First-principles data

ScF$_{3}$ (100) facet at its site of sixfold coordination, ligand transfer F* + SiCl4 → Cl* + SiFCl3, which hands Cl to a top Sc atom (originally bonded to 6 F), 1.62 nm² cell by r²SCAN+rVV10 -> new chlorine–scandium bond length in the product 2.51 Å